{"compound": "RuSi2", "space_group": "P4/mmm, No. 123", "method": "r2SCAN", "mean atomic volume [Å³ per atom]": 14.3}
{"compound": "Rh5Pd", "space_group": "P-3m1, No. 164", "method": "r2SCAN", "mean atomic volume [Å³ per atom]": 14.0}
{"compound": "Zr3Bi2As", "space_group": "Cmcm, No. 63", "method": "r2SCAN", "mean atomic volume [Å³ per atom]": 23.3}
{"compound": "Ca7Bi3O2", "space_group": "I4/mmm, No. 139", "method": "HISS", "mean atomic volume [Å³ per atom]": 25.4}
{"compound": "Na2CdBr4", "space_group": "Cmmm", "system": "-2.25% uniaxial strain along [001]", "method": "r2SCAN", "mean atomic volume [Å³ per atom]": 28.8}
{"compound": "BaGeS2O8", "space_group": "R-3m, No. 166", "method": "r2SCAN", "mean atomic volume [Å³ per atom]": 12.9}
{"compound": "La4RhAg3", "space_group": "Pmm2, No. 25", "method": "r2SCAN+D3(BJ)", "mean atomic volume [Å³ per atom]": 27.0}
{"compound": "HfTi3CrC5", "space_group": "R3m", "system": "-0.75% biaxial strain in the (0001) plane", "method": "SCAN+rVV10", "mean atomic volume [Å³ per atom]": 10.0}